{"formula": "Zr2InGa2", "sg": "P4/mbm, no. 127", "case": "Pb substituting for Ga, 1 of 12 replaced", "xc": "r²SCAN+SOC", "N(E) within ~0.4 eV of EF [states/eV per atom]": 0.491}
{"formula": "KGdPdO3", "sg": "C2/m", "case": "(100) surface, 18.8 Å film", "xc": "GGA-PBEsol", "IP [eV]": 3.20}
{"formula": "KLiZnO2(100)", "sg": "C2/m, no. 12", "case": "slab thickness = 9.3 Å", "xc": "HSE06 hybrid DFT", "theoretical lowest direct bandgap [eV]": 2.814}
{"formula": "Pd2InGa", "sg": "P63/mmc, no. 194", "xc": "HSE06 hybrid DFT", "remark": "doubtful: it includes the strain energy of another functional's geometry", "formation energy [eV/atom]": -0.75}
{"formula": "Mg5Rh2Pt", "sg": "Pbam, no. 55", "xc": "HSE06 hybrid DFT", "N(E) within ~0.4 eV of EF [states/eV per atom]": 0.313}
{"formula": "CaAgZn4", "sg": "F-43m, no. 216", "case": "neutral Zn-site vacancy, supercell of 24 atoms", "xc": "LDA+SOC", "remark": "doubtful", "N(E) within ~0.4 eV of EF [states/eV per atom]": 0.348}
{"formula": "KLi2As", "sg": "Pmmn, no. 59", "case": "Zn substituting for Li, 1 of 32 replaced", "xc": "PET-OMat-S (machine-learned potential)", "substitution energy [eV]": 0.66}
{"formula": "In7P2Sb5", "sg": "P1, no. 1", "case": "neutral P-site vacancy (site 1 of 2), supercell of 28 atoms", "xc": "HSE06 hybrid DFT", "theoretical gap between the highest occupied and lowest unoccupied levels [eV]": 0.000}
{"formula": "ZnB2CrO6", "sg": "R-3, no. 148", "case": "neutral B antisite on the Zn site, supercell of 40 atoms", "xc": "r2SCAN meta-GGA", "avg. 1NN radial relaxation around the defect (+ outward, − inward) [Å]": -0.123, "maximum host-atom displacement [Å]": 0.411}
{"formula": "CaCo2Si2", "sg": "I4/mmm", "case": "(100) surface, 9.6 Å film", "xc": "HSEsol", "theoretical Eg [eV]": 0.00}
{"formula": "Li4CdP2", "sg": "R-3m, no. 166", "case": "neutral P antisite on the Cd site, relative to the pure elements, supercell of 28 atoms", "xc": "PET-OMat-S+D3(BJ) (machine-learned potential)", "defect formation energy [eV]": 0.39}
{"formula": "cubic Laves phase YCo2", "sg": "Fd-3m", "xc": "BEEF-vdW", "N(E) within ~0.4 eV of EF [states/eV per atom]": 1.161, "DOS spin polarization near EF [%]": -55.35, "largest on-site spin moment [μ_B]": 1.161}
{"formula": "HfPd9Bi2", "sg": "P4/mmm", "case": "neutral Bi-on-Pd antisite (site 1 of 4), 24-atom cell, from the pure elements", "xc": "HSE06 hybrid DFT", "remark": "doubtful: it includes the strain energy of another functional's geometry", "defect formation energy [eV]": 3.13}
{"formula": "La6CSb2", "sg": "Fm-3m, no. 225", "xc": "GGA-PBEsol", "N(E) within ~0.2 eV of EF [states/eV per atom]": 1.266}
{"formula": "Ti6Ir7Al16", "sg": "Fm-3m, no. 225", "xc": "PET-OMat-S (machine-learned potential)", "formation energy [eV/atom]": -0.77}
{"formula": "Rb2PuCl6", "sg": "P-3m1, no. 164", "case": "Bi substituting for Pu, Bi doping level: 25%", "xc": "PBEsol+SOC", "remark": "doubtful: the moment doesn't fit the electron count, so bands are partly filled on this k-mesh", "net μ_spin per cell [μ_B]": 9.994, "largest on-site spin moment [μ_B]": 3.612, "maximum absolute site-resolved orbital moment m_orb [μ_B]": 2.720}
{"formula": "orthorhombic SiSe2", "case": "Pt substituting for Si, 1 of 12 replaced", "xc": "rev-vdW-DF2", "theoretical widest band gap in the vicinity of the Fermi level [eV]": 0.737, "theoretical gap between the highest occupied and lowest unoccupied levels [eV]": 0.737, "expt.": "undoped SiSe2 (phase not stated): band gap 2.4 eV"}
{"formula": "Fe13Ga3", "sg": "Amm2", "case": "Cd substituting for Ga (next to 12 Fe and 2 Ga), 1 in 6", "xc": "r2SCAN meta-GGA", "substitution energy [eV]": 1.63}
{"formula": "In2AlAs2Sb(100)", "sg": "I-4m2, no. 119", "case": "slab thickness = 6.5 Å", "xc": "GGA-PBEsol", "surface energy σ [J/m²]": 0.59}
{"formula": "RuPt", "sg": "P4/nmm", "case": "(110) surface, 3.8 Å film", "xc": "HSEsol", "theoretical Eg [eV]": 0.00}
{"formula": "BaZn2GeSi", "sg": "I4mm, no. 107", "case": "neutral Zn antisite on the Si site, supercell of 25 atoms", "xc": "TM", "N(E) within ~0.4 eV of EF [states/eV per atom]": 0.231}
{"formula": "WMn2Ga", "sg": "P4/mmm", "case": "(110) surface, 8.4 Å film", "xc": "r2SCAN meta-GGA", "remark": "doubtful", "WF [eV]": 4.74}
{"formula": "Ta2NbW3Mo6", "sg": "Immm", "case": "(001) surface, 6.7 Å film", "xc": "HSE06 hybrid DFT", "theoretical Eg [eV]": 0.00}
{"formula": "CaTi2In2Ga2", "sg": "Imm2, no. 44", "xc": "HSE03", "N(E) within ~0.4 eV of EF [states/eV per atom]": 0.630, "highest zone-center phonon frequency of the computed cell [cm-1]": 248.3, "energy relative to the composition-weighted average of CaTi2Ga4 and CaTi2In4 in their I4/mmm forms [meV/atom]": 31.80}